First-principles data

| crystal | space group | method | strongest infrared line wavenumber [cm⁻¹] | IR intensity of the most intense mode [km/mol] | sum of IR intensities [km/mol] | frequency of the highest polar LO mode [cm⁻¹] |
|---|---|---|---|---|---|---|
| Ca8N4S | F-43m | r2SCAN | 326 | 8647 | 12076 | 468 |
| CdP4 | P21/c | r2SCAN | 135 | 138 | 650 | 462 |
| Zn3MnO4 | Pmn21 | r2SCAN+U and HSE06 | 371 | 1389 | 4129 | 584 |
| Ag3PSe4 | Pmn21 | r2SCAN | 376 | 352 | 1130 | 421 |
| F6PdSn | P-31c | r2SCAN and HSE06 | 531 | 579 | 1956 | 626 |
| GeMgO12S3 | R3c | r2SCAN | 949 | 1992 | 12830 | 1350 |
| O14Sr5W3 | Cc | r2SCAN | 541 | 3634 | 25131 | 954 |
| Ba2CeO6Pt | Fm-3m | r2SCAN | 547 | 8243 | 11088 | 683 |
| CsSmTe3Zn | Cmcm | r2SCAN+rVV10 and r2SCAN | 104 | 251 | 856 | 194 |
| PdF2 | P21/c | r2SCAN+rVV10 and r2SCAN | 525 | 303 | 523 | 577 |
| laurionite-type lead hydroxide iodide | - | r2SCAN | 614 | 390 | 1694 | 3724 |
| CaCr2O8P2 | P-1 | r2SCAN+U and HSE06 | 1009 | 972 | 8802 | 1199 |
| C12H18BaN8O10 | C2 | r2SCAN+rVV10 and r2SCAN | 2659 | 2985 | 22391 | 3498 |
| alpha-iron(III) oxyhydroxide | - | r2SCAN+U and HSE06 | 3349 | 1515 | 4278 | 3421 |
| Dion–Jacobson layered perovskite CsLaNb2O7 | - | r2SCAN | 160 | 4244 | 14967 | 926 |
| CdSb2Si | I-42d | r2SCAN+rVV10 and r2SCAN | 338 | 135 | 341 | 341 |
| AgInF4 | P21/c | r2SCAN | 503 | 217 | 1203 | 555 |
| Ba2P2Si | P2_1/c | r2SCAN+rVV10 and r2SCAN | 507 | 484 | 2139 | 526 |
| BaCdFP | P4/nmm | r2SCAN | 172 | 1033 | 1696 | 338 |
| CsIOF4 | Pnma | r2SCAN | 468 | 462 | 1564 | 900 |
| Y2Si(PO4)2(P2O7) | P21212 | r2SCAN | 1026 | 2318 | 18315 | 1319 |
| BaCuScSeTe2 | Cmcm | r2SCAN+rVV10 and r2SCAN | 144 | 591 | 1912 | 248 |
| Y2Ti2O7 | Cmc21 | r2SCAN | 316 | 1899 | 13970 | 897 |
| Cs4Fe2S5 | P-1 | r2SCAN+rVV10 and HSE06 | 339 | 384 | 2132 | 388 |